DFT results

With HSE, we obtain for Sn$_{2}$HfO$_{4}$ [P4$_{2}$/mbc, No. 135] a theoretical bandgap energy of 2.56 eV.

Measurements on V2O5 (orthorhombic, Pmmn) find a formation enthalpy of -1551 kJ/mol (298 K). Calculations on V$_{2}$O$_{5}$ [P2$_{1}$2$_{1}$2$_{1}$, No. 19] with r2SCAN+U yield a heat of formation of -2.26 eV/atom.

With Eliashberg theory (on r2SCAN's linear response, with PBEsol's spin-orbit correction), we obtain for AlZnIr$_{4}$Sc$_{2}$ [P4/mmm, No. 123] (spin-orbit: if heavy) a T$_{c}$ (iso. Eliashberg, r2SCAN, incl. any SOC correction) of 0.0 K, an anisotropic Migdal–Eliashberg critical temperature T$_{c}$ (r²SCAN, SOC-corrected where applicable) of 0.0 K, an EPC constant λ (r2SCAN, SOC-corrected where applicable) of 0.17, an ω$_{log}$ (r2SCAN, with any SOC correction) of 16.5 meV, a Sommerfeld coefficient γ (r2SCAN, SOC-corrected where applicable) of 6.93 mJ/(mol K²) and a product λ⟨ω²⟩ of EPC constant and mean square phonon frequency of 84 meV².

With r²SCAN, we obtain for NaGeSi$_{2}$As$_{3}$ [P6$_{3}$, No. 173] (remark: without LO-TO splitting) an ω$_{max}$(Γ) of 425 cm-1.

Calculations on Au$_{2}$ZnO$_{4}$ [C2/m, No. 12] with r²SCAN yield a V/N of 12.4 Å3/atom.

Calculations on Ta$_{3}$CsTe$_{3}$ [P6$_{3}$/m, No. 176] with r2SCAN, from the Fermi surface yield a mean intraband plasma frequency of 2.24 eV.

With HSE06 with spin-orbit coupling where it matters, at 300 K, we obtain for GaZn$_{2}$PN$_{4}$ [I$\bar{4}$2m, No. 121] an n-type DOS effective mass m$_{d}$* at the HSE06 level of 0.31 m0.

Calculations on Bi$_{4}$CuGeIr$_{7}$Te$_{3}$Se$_{8}$ [R3, No. 146] (temperature: 600, bands: hse06, carriers: electrons, doping: 19) with AMSET without the carriers' screening of phonons (r2SCAN's bands fitted to HSE06's, with spin-orbit coupling) yield an AMSET-calculated electron mobility μ$_{e}$ at 600 K of 30 cm2/V·s, an electron mobility μ$_{e}$ at 600 K along the second-highest-mobility axis (AMSET) of 27 cm2/V·s, a POP share of the total electron scattering rate at 600 K (pure crystal) of 98 %, an inverse electron lifetime due to polar phonons in the impurity-free crystal at 600 K of 88.5 per ps, an electron drift mobility μ computed using AMSET at a carrier density of 10¹⁹ cm⁻³ and 600 K of 27 cm2/V·s and an AMSET n-type conductivity at 600 K for n = 10¹⁹ cm⁻³ of 43 S/cm.

Calculations on β-brass (CuZn) [Pm-3m] (start: PBEsol) with G₀W₀@PBEsol yield a PBEsol+G0W0 quasiparticle lifetime of electrons 2 eV above the Fermi level of 22.4 fs, an electron inelastic mean free path at 2 eV (G0W0 on top of PBEsol) of 23.6 nm, a hole lifetime at 2 eV (G0W0 on PBEsol) of 15.8 fs, a hole λ$_{inel}$ (2 eV, G₀W₀ on PBEsol) of 10.0 nm and an electron inelastic mean free path at 5 eV (G0W0 on top of PBEsol) of 6.0 nm.

With r2SCAN+U with independent particles and r2SCAN+U's gap, at long wavelengths, we obtain for NaLa2FeO6 [P21/c] a long-wavelength birefringence in the independent-particle approximation of 0.042 and a long-wavelength refractive index (IPA) of 2.54.

With HSE, we obtain for Sn$_{5}$Cs$_{2}$Si$_{3}$B$_{16}$N$_{16}$F$_{24}$ [P1, No. 1] an ε$_{∞}$ of 2.39, a frequency of the lowest Γ-point optical mode of 5 cm-1 and an ω$_{max}$(Γ) with LO–TO splitting of 1552 cm-1.

With HSE, we obtain for Zn$_{4}$BaSe$_{5}$ [P$\bar{4}$m2, No. 115] a theoretical minimum direct energy gap of 2.19 eV.

With r²SCAN, we obtain for a (20$\bar{2}$1) slab of Li$_{8}$Sb [P$\bar{3}$m1, No. 164] a work function of 2.59 eV.

With HSE, we obtain for MgGe3Se4 [R3m] a theoretical minimum direct energy gap of 0.52 eV.

Calculations on the (11-1) surface of Ba3Sr2Ge2N6 [C2/c] with r²SCAN yield a surface energy of 0.71 J/m².

Calculations on a (0001) slab of SnZnY [P6$_{3}$/mmc, No. 194] with GGA-PBEsol yield a work function of 2.40 eV.

In the lab, CuGe2P3 (phase not stated) shows a thermal conductivity of 3.76 W/(m K) (300 K). With Boltzmann equation in r2SCAN, we obtain for CuGe$_{2}$P$_{3}$ [Cc, No. 9] (temperature: 300) a mean κ$_{lat}$ at T = 300 K obtained by solving the phonon Boltzmann equation with r2SCAN force constants of 38.40 W/m·K, a lowest directional κ$_{L}$ at 300 K (r2SCAN, phonon BTE) of 37.22 W/m·K, a r2SCAN Boltzmann-transport lattice thermal conductivity anisotropy (highest/lowest direction) at 300 K of 1.09 and a mean relative phonon linewidth at 300 K (BTE, r2SCAN) of 0.70 %.

Calculations on Sr2BeSi2O7 [P-421m] with r²SCAN yield a ρ$_{calc}$ of 3.90 g/cc, an energy above the convex hull of competing phases of 2 meV/atom and an E$_{coh}$ of 6.27 eV/atom.

As measured, As2Se3 (amorphous) has a thermal conductivity of 0.205 W/(m K). With Boltzmann equation in r2SCAN+rVV10, we obtain for alpha-As$_{2}$Se$_{3}$ a ratio of coherence conductivity κ$_{c}$ to total lattice thermal conductivity κ$_{L}$ at 300 K (BTE with the r2SCAN functional) of 4.42 %, a r2SCAN Boltzmann-transport lattice thermal conductivity anisotropy (highest/lowest direction) at 300 K of 4.79, a lowest directional κ$_{L}$ at 300 K (r2SCAN, phonon BTE) of 0.69 W/m·K, a mean relative phonon linewidth at 300 K (BTE, r2SCAN) of 1.19 % and an average lattice thermal conductivity at 300 K (r2SCAN+rVV10) of 1.9 W/m·K.

With r²SCAN, we obtain for AgYO$_{2}$ [R$\bar{3}$m, No. 166] a V/N of 14.2 Å3/atom.

With r²SCAN, we obtain for Zr2TaNb6Pb [P4/mmm] (no spin) a ρ$_{calc}$ of 9.42 g/cc, an E$_{coh}$ of 6.06 eV/atom and a density of states at the Fermi energy of 1.261 per eV per atom.

Calculations on Nb$_{8}$Zr [R$\bar{3}$, No. 148] with r²SCAN yield an Allen-Dynes logarithmic average frequency ω$_{ln}$ calculated with the r2SCAN functional of 10.5 meV, a clean-limit London penetration depth (r2SCAN) of 57 nm, a clean-limit coherence length (r2SCAN) of 6 nm, a spread of SC gap Δ(k) over the FS, r2SCAN of 16 % and a r2SCAN product λ⟨ω²⟩ of EPC constant and mean square phonon frequency of 415 meV².

Calculations on CuBaSbH [P4/nmm, No. 129] with r2SCAN+rVV10 yield a minimum plasma energy over polarizations of 1.55 eV, a middle principal plasma frequency normalised by the highest of 1, a flat-surface absorptance averaged over the solar spectrum of 63 %, a visible light transmittance of a film 10 nm thick of 56 %, a localized surface plasmon resonance quality factor −ε$_{1}$/ε$_{2}$ at 1064 nm of 0.68 and a 1064 nm reflectivity of 57 %.

With r²SCAN, we obtain for the (010) surface of ThZrGe2NbN7 [Cmm2] (remark: may be polar) a surface energy of 1.39 J/m².

With r²SCAN, we obtain for Y3InAs4 [Pm-3m] a rigidity modulus of 45 GPa and a Young modulus of 113 GPa.

Calculations on Tc2CuIn8 [P4/mmm] with r²SCAN yield a bulk modulus of 88 GPa.

Calculations on Ca2PrAs2Br [P-3m1] (temperature: 300, mass of: Br, mass: 20.0) with Boltzmann equation in r2SCAN+rVV10, with Br's mass set to 20 yield a share of κ$_{lat}$ due to interband phonon tunnelling at 300 K (r2SCAN, Boltzmann equation, mass substitution on one element) of 3.18 %, a 4-phonon to total scattering rate ratio τ$_{4ph}$⁻¹/τ$_{tot}$⁻¹ for heat-carrying modes with one element's mass rescaled (phonon BTE, r2SCAN, 300 K) of 12.1 %, a mean free path above which phonons carry half of the heat at 300 K (Boltzmann transport equation, r²SCAN, altered mass for one element) of 14.4 nm, a r2SCAN phonon thermal conductivity in the a direction at 300 K from Boltzmann transport theory with one element's mass artificially altered of 4.02 W/m·K, a κ$_{L}$ along b at 300 K (r2SCAN, phonon BTE, modified mass for one element) of 4.02 W/m·K and a c-axis lattice thermal conductivity at 300 K from the Boltzmann transport equation in r2SCAN with the atomic mass of one element altered of 1.70 W/m·K.

Calculations on a (101) slab of MgLa$_{2}$O$_{4}$ [Pbam, No. 55] with r²SCAN yield a surface energy of 0.76 J/m².

Calculations on CaPbSnSe3 [P3m1] (temperature: 600, bands: hse06, carriers: electrons, doping: 19) with AMSET without the carriers' screening of phonons (r2SCAN's bands fitted to HSE06's, with spin-orbit coupling) yield an AMSET-calculated electron mobility μ$_{e}$ at 600 K of 42 cm2/V·s, an electron mobility μ$_{e}$ at 600 K along the second-highest-mobility axis (AMSET) of 55 cm2/V·s, a POP share of the total electron scattering rate at 600 K (pure crystal) of 98 %, an inverse electron lifetime due to polar phonons in the impurity-free crystal at 600 K of 170.2 per ps, an electron drift mobility μ computed using AMSET at a carrier density of 10¹⁹ cm⁻³ and 600 K of 36 cm2/V·s and an AMSET n-type conductivity at 600 K for n = 10¹⁹ cm⁻³ of 57 S/cm.

In the lab, HfS2 (P-3m1) shows a band gap of 1.96 eV (n-type). Calculations on CdI2-type HfS$_{2}$ with HSE06+D3 yield a theoretical bandgap energy of 1.59 eV.

With r²SCAN, we obtain for HoYRu2B4 [Pmc21] a heat of formation of -0.67 eV/atom.

With r²SCAN, we obtain for a (111) slab of AlRe$_{2}$YC [Cmcm, No. 63] a surface energy of 2.12 J/m².